Calculated properties

When monoclinic GaB2N2P [Cm] (at a pressure of 15 GPa) is calculated with HSE06@PBE, the theoretical energy gap is 1.58 eV.

When tetragonal ordered Ga0.75Al0.25As [P-4m2] (+2% (001) biaxial strain) is calculated with PET-OMat-S (machine-learned potential) (remark: without LO-TO splitting), the top zone-centre optical mode is 354 cm⁻¹.

We ran HSE03 on trigonal NiCrSe2 [P-3m1] (at a pressure of 2.5 GPa) and found that its maximum site-projected spin moment is 3.186 Bohr magnetons.

We ran LDA on trigonal Al4B2N3Sb3 [P3m1] and found that its DOS within ~0.4 eV of E_F is 0.227 states/eV per atom.

When tetragonal Ge3SSe2 [I4/mmm] is calculated with HSE06@PBE, the theoretical energy gap is 0.00 eV.

When tetragonal Ni2PtCo9 [P4/mmm] is calculated with PBEsol, the net magnetic moment μ is 1.38 μ_B/atom.

When Ba2TiSnO6 [Pmm2] (at 12 GPa) is calculated with HSE06, the theoretical minimum direct band gap is 4.006 eV.

When GeSi5 [C2/m] (-0.5% uniaxial strain along [001]) is calculated with PBE, the V/N is 20.8 Å³ per atom.